Calculated properties

When N on O's site in Si2N2O in Cmc21 (charge +1, spin 1, about Cs symmetry, nucleus: N with 3 Si at 1.69 to 1.74 Å, 2.73 Å from the atom with the most spin, mean of 2 alike) is calculated with HSE (remark: HSE06, which gave the structure, may spread the hole too far), the ¹⁴N principal hyperfine coupling constant (smallest in magnitude) is 1.27 MHz, the ¹⁴N A-tensor eigenvalue of intermediate magnitude is 1.32 MHz, the largest-magnitude principal component of the nitrogen-14 hyperfine interaction is 8.67 MHz and the part of the ¹⁴N hyperfine constant a_iso due to core-electron spin polarization is -2.29 MHz.

We ran r2SCAN+rVV10//rev-vdW-DF2 on the reaction IrCp(CO)2(g) + 5 NH3(g) → Ir(s) + 5 HCN(g) + 2 CO(g) + 15/2 H2(g) (remark: this method missed its lab check, putting depositions too far uphill) and found that its reaction energy (electronic) is 12.45 eV, its Gibbs reaction energy at 200 °C, all gases at 1 bar each is 5.11 eV, its Gibbs reaction energy at 300 °C, all gases at 1 bar each is 3.97 eV and its Gibbs reaction energy at 400 °C, all gases at 1 bar each is 2.80 eV.

When the extrinsic stacking fault on (111) in GaN in F-43m is calculated with LDA on r2SCAN geometries (remark: not checked against measurements), the fault energy per unit area is -46.0 mJ/m².

When cleavage fracture on a (0001) plane decorated with Ti_Co substitutional defects in cobalt in P6₃/mmc (4.78 Ti per nm² or 1 per 4 primitive cells of the plane, neutral cell, cut between atomic planes 1.98 Å apart) is calculated with RPBE on rescaled PBEsol geometries (remark: the same calculation in PBEsol missed its lab check), the change in relaxed cleavage energy per titanium atom (energy of segregation from the crystal to the cleaved surface, negative means embrittlement) is -0.06 eV and the relative change in relaxed work of separation with respect to the pure crystal is -1.2 %.

We ran r²SCAN on wurtzite AlN with Zn on 4.17% of the cation sites and Ti on 4.17% of the cation sites (stress-free, one quasi-random Al44Zn2Ti2N48 cell, uniform polarization reversal through the layered hexagonal structure) (remark: the same calculation in r2SCAN+rVV10 missed its lab check; real films switch at far lower fields) and found that its intrinsic coercive field for forward switching, from the steepest slope of the energy path is 29.5 MV/cm and its intrinsic coercive field for backward switching, from the steepest slope of the energy path is 29.4 MV/cm.

We ran DD-PBE0 on HSE06 geometries on a native hafnium interstitial in m-hafnium oxide (charge +3, spin 1/2, about C1 symmetry, nucleus: Hf with 7 O at 2.02 to 2.38 Å and 1 Hf at 2.56 Å, part of the defect and with the most spin) (remark: hardly checked against measurements for such a metal; the orbital term is left out, and may be large; the isotropic part lacks core polarization) and found that its isotropic hyperfine coupling constant of ¹⁷⁷Hf is -5.28 MHz and its ¹⁷⁷Hf anisotropic hyperfine parameter b (A∥ = a + 2b) is 15.6 MHz.

When the breaking of the Si-N bond of the SiN_x model cluster Si(NH₂)₃-NHSi(OH)₃ by the HF/H₃O⁺ pair in water (3 further explicit waters, etchant at 1 mol/L, its parts already together, associative path) is calculated with PBE0-D3(BJ)/SMD//B3LYP-D4 (remark: this method missed its lab check; probably overstates the barrier, as another protonated group would leave first; another path, with a much lower barrier, may be taken instead; ωB97M-V's Si-N barriers are far below those from measured etch rates), the ΔG‡(25 °C, largest rise from reactants or any earlier minimum) is 67.7 kJ mol⁻¹ and the log10 of the pseudo-first-order Eyring rate constant per bond in s⁻¹ at 25 °C and 1 mol/L preassociated etchant is 0.9.

We ran rev-vdW-DF2//r2SCAN+rVV10 on the reaction O-H* + Ru(tmm)(CO)3 → O-Ru(CO)3(tmm·H)* (Ru(tmm)(CO)3 = tricarbonyl(trimethylenemethane)ruthenium) on SiC (4H polytype, (0001) surface, one OH bound to each top Si) (0.98 nm² cell) (remark: not checked against measurements; on the hexagonally stacked one of this polytype's two terraces) and found that its reaction energy before product desorption, relative to the separated reactants, with the surface annealed is 0.81 eV.